Computed values

When NaCl-type AlN with 16.7% Ca and 16.7% Sn substitution on the cation sublattice (0 GPa, Al32Ca8Sn8N48 quasirandom supercell, single configuration) is calculated with DFT-PBEsol (remark: not checked against measurements), the a-axis lattice parameter is 4.310 Å.
We ran DFT-r2SCAN on NaCl-type ZnO with 8.33% Na and 8.33% In substitution on the cation sublattice (0 GPa, Zn40Na4In4O48 quasirandom supercell, single configuration) (remark: not checked against measurements) and found that its a-axis lattice parameter is 4.322 Å.
When Al0.67Sc0.33N with 16.7% cation-site Y doping in the layered-hexagonal (h-BN-type) phase, layers held planar (epitaxially strained to the (0001) plane of the wurtzite phase at -2% biaxial strain, single Al24Sc16Y8N48 SQS) is calculated with DFT-r2SCAN (remark: not checked against measurements), the a-axis lattice parameter is 3.336 Å and the unit-cell dimension along the c axis is 4.726 Å.
We ran DFT-PBEsol on Al0.75Sc0.25N:Zr with compensating cation vacancies, layered hexagonal with the layers fixed flat, cation-site fractions 6.25% Zr and 2.08% vacant (epitaxially strained to the (0001) plane of the wurtzite phase at +3% biaxial strain, single Al32Sc12Zr3N48 SQS) (remark: not checked against measurements) and found that its a-axis lattice parameter is 3.382 Å and its unit-cell dimension along the c axis is 4.349 Å.
When zinc blende AlN with Si on 4.17% of the cation sites and C on 4.17% of the anion sites (stress-free, one quasi-random Al46Si2C2N46 cell) is calculated with DFT-PBEsol (remark: not checked against measurements), the a-axis lattice parameter is 4.377 Å.
We ran DFT (LDA) on ZnO in the flat-layer P6_3/mmc-type hexagonal structure (planarity imposed), with Li on 8.33% and Sc on 8.33% of cation sites (0 GPa, Zn40Li4Sc4O48 quasirandom supercell, single configuration) (remark: not checked against measurements) and found that its a-axis lattice parameter is 3.383 Å and its unit-cell dimension along the c axis is 4.409 Å.
When AlN in the flat-layer P6_3/mmc-type hexagonal structure (planarity imposed), with Li on 8.33% and Ta on 8.33% of cation sites (0 GPa, Al40Li4Ta4N48 quasirandom supercell, single configuration) is calculated with DFT-PBEsol (remark: not checked against measurements), the a-axis lattice parameter is 3.334 Å and the unit-cell dimension along the c axis is 4.214 Å.
When ZB GaN containing 25% calcium and 25% tin (cation basis) (0 GPa, Ga24Ca12Sn12N48 quasirandom supercell, single configuration) is calculated with DFT-PBEsol (remark: not checked against measurements), the a-axis lattice parameter is 4.790 Å.
When layered hexagonal (held flat) ZnO with Cd on 8.33% of the cation sites (clamped to the wurtzite phase's (0001) plane at -1% biaxial strain, one quasi-random Zn44Cd4O48 cell) is calculated with r2SCAN+rVV10 (remark: not checked against measurements), the a-axis lattice parameter is 3.224 Å and the unit-cell dimension along the c axis is 4.789 Å.
We ran DFT-r2SCAN on NaCl-type GaN with 25% Zn and 8.33% W substitution on the cation sublattice (0 GPa, Ga32Zn12W4N48 quasirandom supercell, single configuration) (remark: not checked against measurements) and found that its a-axis lattice parameter is 4.283 Å.
We ran DFT-r2SCAN on Mg-doped zincblende AlN (18.8% cation substitution) with charge-compensating vacancies on 6.25% of the N sites (0 GPa, Al39Mg9N45 quasirandom supercell, single configuration) (remark: not checked against measurements) and found that its a-axis lattice parameter is 4.458 Å.
We ran DFT-PBEsol on Be-Hf co-doped wurtzite GaN with 16.7% Be and 16.7% Hf on the cation sites (0 GPa, Ga32Be8Hf8N48 quasirandom supercell, single configuration) (remark: not checked against measurements) and found that its a-axis lattice parameter is 3.202 Å and its unit-cell dimension along the c axis is 5.078 Å.
We ran DFT-r2SCAN on ZnO with 41.7% cation-site Ca doping in the layered-hexagonal (h-BN-type) phase, layers held planar (0 GPa, Zn28Ca20O48 quasirandom supercell, single configuration) (remark: not checked against measurements) and found that its a-axis lattice parameter is 3.647 Å and its unit-cell dimension along the c axis is 4.636 Å.
When ZB AlN containing 25% beryllium and 25% germanium (cation basis) (0 GPa, Al24Be12Ge12N48 quasirandom supercell, single configuration) is calculated with DFT (LDA) (remark: not checked against measurements), the a-axis lattice parameter is 4.263 Å.
When Eu-doped polar orthorhombic ZrO2 (Pca2₁) with Eu on 6.25% of cation sites and charge-compensating vacancies on 1.56% of O sites (0 GPa, Zr30Eu2O63 quasirandom supercell, single configuration) is calculated with DFT (LDA) (remark: not checked against measurements), the a-axis lattice parameter is 5.216 Å, the cell parameter b is 5.045 Å and the unit-cell dimension along the c axis is 5.075 Å.
We ran r2SCAN+rVV10 on GaN in the flat-layer P6_3/mmc-type hexagonal structure (planarity imposed), with Ca on 16.7% and Hf on 16.7% of cation sites (epitaxially strained to the (0001) plane of the wurtzite phase at 0% biaxial strain, single Ga32Ca8Hf8N48 SQS) (remark: not checked against measurements) and found that its a-axis lattice parameter is 3.348 Å and its unit-cell dimension along the c axis is 5.008 Å.
We ran r2SCAN+rVV10 on ZB AlN containing 16.7% indium and 16.7% gadolinium (cation basis) (0 GPa, Al32In8Gd8N48 quasirandom supercell, single configuration) (remark: not checked against measurements) and found that its a-axis lattice parameter is 4.618 Å.
We ran DFT-PBEsol on ZrN (space group Fm-3m) (under a constant hydrostatic pressure of 4 GPa) and found that its a-axis length is 4.531 Å. Experimentally, ZrN (NaCl type, Fm-3m) at ambient pressure has a = 4.56 Å.
We ran DFT-PBEsol on AlN in the flat-layer P6_3/mmc-type hexagonal structure (planarity imposed), with Be on 8.33% and Sn on 8.33% of cation sites (0 GPa, Al40Be4Sn4N48 quasirandom supercell, single configuration) (remark: not checked against measurements) and found that its a-axis lattice parameter is 3.295 Å and its unit-cell dimension along the c axis is 4.280 Å.
When the 8-formula-unit perovskite BaZrO3 cell containing 2 Y in place of Ba and 1 vacant Ba site (lowest-energy supercell configuration found, free of stress, orthorhombic Pmm2, pseudocubic cell edges a ≤ b ≤ c) is calculated with r2SCAN+rVV10 (remark: not checked against measurements), the cell length a is 4.118 Å, the unit-cell edge length b is 4.126 Å, the length of lattice vector c is 4.144 Å, the formula unit volume V_fu is 70.42 Å3 and the mean metal–anion–metal bridging angle between octahedra is 159.6 degrees.
We ran DFT (LDA) on ZB GaN containing 16.7% calcium and 8.33% niobium (cation basis) (0 GPa, Ga36Ca8Nb4N48 quasirandom supercell, single configuration) (remark: not checked against measurements) and found that its a-axis lattice parameter is 4.599 Å.
We ran r2SCAN+rVV10 on zinc blende GaN with Li on 8.33% of the cation sites and Ti on 16.7% of the cation sites (stress-free, one quasi-random Ga36Ti8Li4N48 cell) (remark: not checked against measurements) and found that its a-axis lattice parameter is 4.512 Å.
We ran DFT-PBEsol on zb-Zn0.67Mg0.33O:Ca with Ca on 8.33% of cation sites (0 GPa, Zn28Mg16Ca4O48 quasirandom supercell, single configuration) (remark: not checked against measurements) and found that its a-axis lattice parameter is 4.601 Å.
We ran DFT (LDA) on P-substituted anatase TiO2 with 4 of the Ti atoms replaced and 1 removed in every 12 formula units (most stable configuration found, fully relaxed cell, P1 symmetry, ideal anatase axes with a ≤ b) (remark: not checked against measurements; the anatase cell is partly reconstructed) and found that its cell length a is 3.476 Å, its unit-cell edge length b is 3.748 Å, its length of lattice vector c is 10.257 Å, its formula unit volume V_fu is 33.34 Å3 and its maximum angular distortion of the unit cell from 90° is 2.7 degrees.
We ran DFT-r2SCAN on Al0.67Sc0.33N in the flat-layer P6_3/mmc-type hexagonal structure (planarity imposed), with Ca on 2.08% and Ti on 2.08% of cation sites (0 GPa, Al30Sc16TiCaN48 quasirandom supercell, single configuration) (remark: not checked against measurements) and found that its a-axis lattice parameter is 3.454 Å and its unit-cell dimension along the c axis is 4.299 Å.
When rock salt Al0.75Sc0.25N with As on 8.33% of the anion sites (0 GPa, Al36Sc12N44As4 quasirandom supercell, single configuration) is calculated with r2SCAN+rVV10 (remark: not checked against measurements), the a-axis lattice parameter is 4.332 Å.
We ran r2SCAN+rVV10 on AlN in the flat-layer P6_3/mmc-type hexagonal structure (planarity imposed), with Mg on 37.5% and W on 12.5% of cation sites (0 GPa, Al24Mg18W6N48 quasirandom supercell, single configuration) (remark: not checked against measurements) and found that its a-axis lattice parameter is 3.422 Å and its unit-cell dimension along the c axis is 4.272 Å.
We ran RPBE on scandium trialuminide (space group #221) (L1_2 structure, at a hydrostatic pressure of 8 GPa) and found that its a-axis length is 4.025 Å. Experiment gives Al3Sc (L12, Pm-3m) at ambient pressure a = 4.106 Å.
We ran DFT (LDA) on GaN in the flat-layer P6_3/mmc-type hexagonal structure (planarity imposed), with Mg on 37.5% and W on 12.5% of cation sites (0 GPa, Ga24Mg18W6N48 quasirandom supercell, single configuration) (remark: not checked against measurements; an electronic state is unsure) and found that its a-axis lattice parameter is 3.416 Å and its unit-cell dimension along the c axis is 4.473 Å.
We ran r2SCAN+rVV10 on rs-CaO (16-f.u. supercell, 4 Ca replaced with Be) (one quasirandom arrangement, vanishing stress tensor, sp. gr. P1, pseudocubic directions labeled so that a ≤ b ≤ c) (remark: not checked against measurements) and found that its cell length a is 4.673 Å, its unit-cell edge length b is 4.719 Å, its length of lattice vector c is 4.750 Å, its formula unit volume V_fu is 26.08 Å3 and its maximum angular distortion of the unit cell from 90° is 4.5 degrees.
When the polar orthorhombic Pca21 phase of Hf0.5Zr0.5O2 with selenium on 6.25% of the anion sites (0 GPa, Hf16Zr16O60Se4 quasirandom supercell, single configuration) is calculated with DFT-r2SCAN (remark: not checked against measurements), the a-axis lattice parameter is 5.323 Å, the cell parameter b is 5.177 Å and the unit-cell dimension along the c axis is 5.125 Å.
When polar Pca2₁ ZrO2 with cation-site Sc and anion-site H fractions of 6.25% and 3.12% respectively (0 GPa, Zr30Sc2O62H2 quasirandom supercell, single configuration) is calculated with DFT-PBEsol (remark: not checked against measurements), the a-axis lattice parameter is 5.245 Å, the cell parameter b is 5.046 Å and the unit-cell dimension along the c axis is 5.073 Å.